DFT results

r2SCAN+rVV10 predicts that a vacuum-separated Hf0.5Zr0.5O2 (111) slab containing 4 cation planes and constructed from the non-centrosymmetric orthorhombic structure (space group Pca2_1) (polarization along c, alternating Hf and Zr planes, 1 F⁻ adsorbed on the positive surface and as many O replaced by F on the negative surface per 45 Å² cell) (remark: not checked against measurements) has a change from the bulk in the spacing between cation layers 1 and 2 (counted from the polarization's positive face) of 0.2 %, a change from the bulk in the spacing between cation layers 2 and 3 (counted from the polarization's positive face) of 0.0 % and a change from the bulk in the spacing between cation layers 3 and 4 (counted from the polarization's positive face) of -0.4 %.
r2SCAN+rVV10 predicts that a free-standing (111) film of 3 cation layers cut from cubic P-43m ZrO2 (bare, held to its symmetry) (remark: this method missed its lab check; keeps its phase only while its symmetry is held) has a change from the bulk in the spacing between cation layers 1 and 2 (counted from the face with the higher vacuum level) of -1.6 % and a change from the bulk in the spacing between cation layers 2 and 3 (counted from the face with the higher vacuum level) of -1.5 %.
r2SCAN+rVV10 predicts that a free-standing (211) film of 5 cation layers cut from antipolar orthorhombic (Pbca) HfO2 (indexed on a 10.0 × 5.2 × 5.0 Å cell, with 4 H2O taken up on each face per 89 Å² cell) (remark: not checked against measurements; sensitive to the arrangement of H) has a change from the bulk in the spacing between cation layers 1 and 2 (counted from the face with the higher vacuum level) of 0.6 %, a change from the bulk in the spacing between cation layers 2 and 3 (counted from the face with the higher vacuum level) of 0.1 %, a change from the bulk in the spacing between cation layers 3 and 4 (counted from the face with the higher vacuum level) of 0.1 % and a change from the bulk in the spacing between cation layers 4 and 5 (counted from the face with the higher vacuum level) of -0.2 %.
r2SCAN+rVV10 gives a free-standing (100) film of 8 cation layers cut from anatase (I41/amd) TiO2 (2×1 cell, with 2 H2O taken up on each face per 72 Å² cell) (remark: not checked against measurements) a change from the bulk in the spacing between cation layers 1 and 2 (counted from the surface, mean of both faces) of 0.0 %, a change from the bulk in the spacing between cation layers 2 and 3 (counted from the surface, mean of both faces) of 1.9 %, a change from the bulk in the spacing between cation layers 3 and 4 (counted from the surface, mean of both faces) of -0.9 % and a change from the bulk in the spacing between cation layers 4 and 5 (counted from the surface, mean of both faces) of 1.4 %.